[r2SCAN meta-GGA] interstitial N at the Σ5 (310)[001] symmetric tilt grain boundary in CsCl-type NiAl, one solute atom per 0.78 nm² (remark: not checked against measurements): interstitial segregation energy from bulk NiAl at the lowest-energy segregation site (negative if exothermic) = -1.37 eV
[r2SCAN with spin–orbit coupling + Boltzmann transport with a constant relaxation time] body-centered cubic Hg, r2SCAN structure (remark: the same calculation in r2SCAN missed its lab check on Hall coefficients for a constant mean free path; the lattice has imaginary phonons at 295 K in one or more functionals): ordinary low-field Hall coefficient R_H at 295 K (negative for electrons) = -5.94 ×10⁻¹⁰ m³/C
[HSE06 on r2SCAN geometries] In-Ga-O in the amorphous phase (In:Ga at. ratio 1:1), O atom (bonded to 2 In and 1 Ga; 2.87 Å from the defect) at interstitial H (charge -1; as H on metal; nearest metals Ga at 1.8 Å, In at 2.0 Å, In at 2.7 Å, In at 3.1 Å and In at 3.4 Å) (remark: such values missed their lab check; a learned potential made the glass; usually not the lowest form at this charge; includes a lasting rearrangement of the glass; the sign means little, as η is near 1): ¹⁷O quadrupole coupling C_Q (eQV_zz/h) = -3.47 MHz
[r2SCAN with semicore states] amorphous InGaZnO4 with a low mass density of 5.24 g cm⁻³, O atom (bonded to 1 In and 2 Ga at 1.83 to 2.17 Å), defect-free, quenched sample 7 (remark: such values missed their lab check; a learned potential made the glass; the sign means little, as η is near 1): ¹⁷O quadrupole coupling C_Q (eQV_zz/h) = 4.90 MHz
[HSE06 hybrid DFT] β-Ga2O3 (C2/m, #12), substitutional Cu on the Ga site (CuGa), on the Ga site with 6 O neighbours at a mean 2.00 Å, net spin 2 μB at charge 0 and 1 μB at charge -1 (remark: such barriers missed their lab check, and real ones can be far lower): activation barrier for capture of an electron at charge 0, Marcus model = 0.35 eV
[HSE06-D3(BJ)//r2SCAN+rVV10 with a ωB97M-V cluster correction] H-covered 4H-SiC(0001) with one adatom bound to each topmost Si, etch step (*C)3SiH + HF(g) → (*C)2SiHF + *CH (HF breaking the Si-C back bond), 0.98 nm² cell (remark: r2SCAN+rVV10 missed its lab check on barriers; on the hexagonally stacked one of this polytype's two terraces): E_act (adsorbed reactants → TS) = 2.40 eV, TS energy relative to isolated reactants = 2.30 eV, E_a,rev = 1.75 eV
[binary-encounter-Bethe (BEB) theory on Hartree-Fock orbitals with an ωB97M-V threshold] gaseous WCl(NH2), name: amidochlorotungsten (remark: not checked against measurements; Hartree-Fock's electronic state may differ from DFT's; a ground state's spin is unsure): electron-impact total ionization cross section (TICS) at 50 eV = 10.9 Å², electron-impact total ionization cross section (TICS) at 70 eV = 11.3 Å², electron-impact total ionization cross section (TICS) at 100 eV = 10.8 Å², electron-impact total ionization cross section (TICS) at 200 eV = 8.48 Å², electron-impact total ionization cross section (TICS) at 500 eV = 4.94 Å², electron-impact total ionization cross section (TICS) at 1000 eV = 2.98 Å²
[r2SCAN ΔSCF] orthorhombic Hf0.5Zr0.5O2 between W(001) electrodes with 6.0 more O per nm², mean line of the regular O atoms 3 to 5.5 Å from the metal in the orthorhombic Hf0.5Zr0.5O2 in a stack (remark: one small model of the interface; the stack has a lower, rebuilt form; the oxide's binding energies are probably too high): O 1s core-electron binding energy (CEBE) from the Fermi level, with one-line calibration to experiment = 530.70 eV
[PBEsol ΔSCF on r2SCAN+rVV10 geometries] clean RuAl(110) slab, Hf atom (in C11H22HfN3; bonded to 3 N and C, and to Ru and Al of the surface) of reacted HfCp(NMe2)3 (split into C11H22HfN3 (on Al and Ru) and H (on Ru)), coverage 1.00 per nm² (remark: its lab check passed, but had no case like this; its calibration, in a metal, may not carry over; other products may be lower; less sure for a transition metal in a compound): Hf 4f7/2 core-level binding energy (CLBE, Fermi-level reference, aligned to one measured peak) = 14.98 eV
[DFT (PBEsol)] hexagonal BN, substitutional Si on the B site adjacent to an interstitial H atom (Si_B–H_i), at the measured lattice, charge 0, C3v symmetry: bond length r(H–Si) in the defect centre = 1.463 Å
[ωB97M-V//PBE0-D3(BJ)] gaseous Ru(C6H6)(C4H6), C4H6: butadiene: ground-state multiplicity = 1
[r2SCAN with HSE06 band edges] hafnon (HfSiO4), interstitial F atom (F_i), in the growth that favours it most, with chemical potentials relative to the elements of -2.73 eV for F (remark: a lower state may be missing; not checked against measurements): ΔE_f(q = +1) with the Fermi energy at the VBM = 1.94 eV, ΔE_f(q = -1) with the Fermi energy at the VBM = 6.09 eV, energy of defect formation with the Fermi level at the gap centre = 2.47 eV
[PBE0-D3(BJ)//ωB97X-D3(BJ)] Lu⁺ + I + 2e⁻ channel of gas-phase LuI electron ionization (remark: not checked against measurements; includes a large, rough spin-orbit shift): minimum energy thermochemically required for the reaction at 0 K = 9.50 eV
[rev-vdW-DF2] PdF2 (Pbca, #61) (remark: open d shells are described poorly without a U; only collinear orders in a small cell were searched): net magnetic moment per f.u. = 0.00 Bohr magnetons, largest atomic magnetic moment = 1.15 Bohr magnetons
[transition-state theory on optB88-vdW//r2SCAN+rVV10] bare Ru(0001), (diisopropylamino)silane adsorbed on a full inhibitor layer of aniline (bound by aniline → C6H6N* + ½ H2; 1.9 per nm²), less one molecule per cell,, 1.57 nm² cell (remark: not checked against measurements; with estimated vibrations): Arrhenius activation energy for molecular desorption (250 °C) = 3.14 eV, log10(k_des/s⁻¹) for molecular desorption at 150 °C = -19.4, log10(k_des/s⁻¹) for molecular desorption at 250 °C = -12.2, log10(k_des/s⁻¹) for molecular desorption at 350 °C = -7.4
[r2SCAN+rVV10] HfO2 (amorphous), reaction Hf-O + HBr → Hf-Br + H-O of one molecule with one Hf-O bond, at one 2.12 Å bond picked as typical, with the attacked Hf bonded to 6 O, and the leaving O to 4 Hf at angles of 89°, 102° and 137° to the bond, before the molecule comes (remark: a learned potential made the glass): partial charge of the attacked hafnium from Bader analysis = 2.63 e, AIM charge on the departing oxygen atom = -1.33 e
[RPBE] O vacancy in the vicinity of the a-InGaZnO4/a-SiO2 interface (model no. 2), 5.4 Å into the amorphous SiO2 from interface 1, total charge 0, reaction: Si-Si + HCl → Si-Cl + H-Si (remark: one path at one site in one model; may include a change elsewhere in the stack; not checked against measurements): forward activation energy = 1.65 eV, E_a,rev = 1.53 eV, reaction energy = 0.12 eV
[HSE06-D3(BJ)//r2SCAN+rVV10] methylated amorphous SiO2 (a model of SiOCH), with 2.8 Si-CH3 and 1.4 OH per nm², RuO4 adsorbed on a full inhibitor layer of acetic acid (bound by AcOH + OH* → C2H3O2* + H2O; 0.7 per nm²), 1.45 nm² cell (remark: not checked against measurements; one patch of a glass that a learned potential made; the slab may have a lower form): adsorption energy for molecular (undissociated) adsorption, negative if favorable = -0.67 eV
[r2SCAN+rVV10] Ba-substituted perovskite SrHfO3 (4 Ba on Sr sites per 8 formula units), one quasi-random cell, stress-free, space group Pmm2, pseudocubic axes a ≤ b ≤ c (remark: this method missed its lab check): a-axis soft-mode frequency = 73 cm^-1, soft-mode frequency (E ∥ b) = 123 cm^-1, c-axis soft-mode frequency = 131 cm^-1, a-axis soft-mode contribution normalized to the a-axis ionic dielectric constant = 0.11, fraction of the b-axis ionic permittivity due to the soft mode = 0.18, relative contribution of the soft mode to the lattice dielectric constant along c = 0.14
[optB88-vdW//r2SCAN+rVV10] hydroxylated m-ZrO2(-111) with 4.5 bridging OH/nm², reaction O-H* + Mo(NMe2)4 → O-Mo(NMe2)3* + HNMe2 (Mo(NMe2)4 = tetrakis(dimethylamido)molybdenum), 1.33 nm² cell (remark: not checked against measurements): energy of the separated products relative to the separated reactants = -1.43 eV, ΔE_rxn (separated reactants → separated products, surface annealed) = -1.64 eV
[r2SCAN+rVV10] a shorted capacitor of polar (Pca21) Hf0.5Zr0.5O2 (111) between Ru(0001) electrodes, 6 cation planes thick, ordered alloy, hcp Ru strained to fit the film, abrupt single-domain model, polarization counted from cubic fluorite, polarized from bottom to top, with one added H atom just above cation plane 1 from the bottom (by its place in the cubic fluorite), one per 45 Å², neutral cell (remark: not checked against measurements): distance from the added H to the nearest Zr (after relaxation) = 2.30 Å, distance from the added H to the nearest O (after relaxation) = 1.01 Å, distance from the added H to the nearest Hf (after relaxation) = 2.63 Å
[B2GP-PLYP-D3(BJ)//ωB97X-D3(BJ)] gas-phase dissociative electron attachment e⁻ + AlH2(NHtBu) → AlH2⁻ + NHtBu (remark: not checked against measurements): minimum energy thermochemically required for the reaction at 0 K = 3.45 eV
[optB88-vdW//r2SCAN+rVV10] amorphous MoO3 with 4.1 OH per nm² (a model of molybdenum's native oxide), reaction [C4H9S]* + MoCl5 → Cl* + [C4H9S]MoCl4 at a full inhibitor layer of butanethiol (bound by BuSH + OH* → C4H9S* + H2O; 4.1 per nm²), 1.46 nm² cell (remark: not checked against measurements; a lower path may exist; from a constrained structure, not a true saddle; one patch of a glass that a learned potential made): E_TS relative to the separated reactants = 0.40 eV, surface reaction barrier starting from the adsorbed state = 1.37 eV
[PBE0-D3(BJ)/SMD//B3LYP-D4 with no outer waters and a literature proton hydration energy] acid dissociation C6H8N3O2⁻ ⇌ C6H7N3O2²⁻ + H⁺ in aqueous solution, ligand, in any protonation state: L-histidinate (remark: the same calculation in ωB97M-V/SMD missed its lab check; the method's mean absolute error on like measurements is 3.8 log units): −log K_a at 25 °C = 20.0
[r2SCAN meta-GGA] WC (P-6m2, #187), freestanding 1.75 nm thick membrane with (11-20) surface orientation, made, 12 atomic layers, 300 K, current along [1-100] (remark: not checked against measurements; magnetic here, unlike the bulk, perhaps spuriously; functionals differ widely on its moments): ballistic conductance per unit width G/W = 6.30 G₀/nm, G_ballistic/A = 0.279 ×10¹⁵ S/m², specific ballistic conductance (G/A) divided by its bulk value = 1.06, conductivity normalised by its bulk value at the same constant τ = 0.810, percentage of ballistic conductance carried by majority-spin electrons = 56 %
[rev-vdW-DF2//r2SCAN+rVV10] clean Mo(110) surface, bis(ethylbenzene)molybdenum adsorbed on a full inhibitor layer of pyridine (bound by pyridine → C5H4N* + ½ H2; 4.6 per nm²), less one molecule per cell,, 1.54 nm² cell (remark: not checked against measurements; a structure isn't fully relaxed): adsorption energy for molecular (undissociated) adsorption, negative if favorable = -0.53 eV
[scalar-relativistic r2SCAN] helium–cobalt neutral-atom pair in isolation, lowest electronic state found: energy gap between the two lowest electronic configurations found at 2 Å = 0.01 eV, energy gap between the two lowest electronic configurations found at 2.2 Å = 0.03 eV, energy gap between the two lowest electronic configurations found at 2.4 Å = 0.04 eV, energy gap between the two lowest electronic configurations found at 2.6 Å = 0.05 eV, energy gap between the two lowest electronic configurations found at 2.8 Å = 0.05 eV
[LC-ωPBE-D3(BJ)/SMD//B3LYP-D4] reaction of the OH⁻ anion with B(OH)2–NHSiH3 (model compound for SiBN) that cleaves the B–N linkage in water, 3 further explicit waters, etchant at 1 mol/L, associative path (remark: this method missed its lab check): complexation free energy at 25 °C (reactant complex minus separated reactants) = 7.8 kJ mol⁻¹, free energy of TS1 (B–O formation with H transfer) relative to the isolated reactants at 25 °C = 60.8 kJ mol⁻¹, free-energy difference at 25 °C (first intermediate, an adduct, minus separated reactants) = 17.1 kJ mol⁻¹, G(TS2) − G(separated reactants) for H transfer at 25 °C = 33.8 kJ mol⁻¹, relative free energy at 25 °C of the adduct formed as the second intermediate, with the sum of the isolated reactants set to zero = 32.9 kJ mol⁻¹, G_rel of the 3rd TS (B-N bond-breaking step, T = 25 °C, zero at isolated reactants) = 39.0 kJ mol⁻¹
[rev-vdW-DF2] Co(CO)3(NO) on the Co/Si-terminated (100) surface of CoSi (remark: a pose with a barely broken bond is lower; some starts fell apart, so it may be short-lived): ΔZPE_ads = 0 eV, net Bader charge of the adsorbate = -1.27 e, change in work function due to adsorption of one adsorbate per 1.17 nm² = 0.43 eV, highest-frequency harmonic mode of the adsorbate = 2047 cm^-1
[r2SCAN+rVV10//rev-vdW-DF2] reaction Al(N(CH3)2)(Me-amd)* → Al(N(CH3)2)* + Me-amd* on Al-terminated θ-CuAl2(001), Me-amd: N,N'-dimethylacetamidinate (remark: this method puts whole depositions too far uphill): reaction energy for separately adsorbed reactants and products = 0.06 eV
[ωB97M-V//ωB97X-D3(BJ)] gas-phase dissociation ZrCl3(OtBu) → ZrCl3 + OtBu (remark: not checked against measurements): bond cleavage energy at 0 K = 5.13 eV
[r2SCAN meta-GGA] sulfur substituted for aluminum at the coincidence-site-lattice (CSL) interface of Al3Sc(111) and Ru(0001), substituting on the most open Al site, one solute atom per 0.87 nm², matched at 3:13 surface cells, rotated by 16.1°, Ru strained by 2.7% and 2.7% (remark: not checked against measurements; an idealized interface, with no sites tried inside the Ru; the two sides sheared, so it depends on the coverage): impurity segregation energy with respect to a substitutional lattice site in bulk Al3Sc (negative if bound) = -0.50 eV